We ran rev-vdW-DF2 on CF3COOH on clean Co(0001) (molecular adsorption, coverage 1.19 nm⁻²) and found that its shortest bond from adsorbate C to surface Co is 1.94 Å.